{"formula": "monoclinic C8H6Cl2Cu2N4", "sg": "No. 14", "xc": "r²SCAN+rVV10", "minimum C–H interatomic distance [angstrom]": 1.08, "minimum C–N interatomic distance [angstrom]": 1.33, "C–C nearest-neighbor distance [angstrom]": 1.38, "minimum Cu–N interatomic distance [angstrom]": 1.92, "minimum Cu–Cl interatomic distance [angstrom]": 2.29}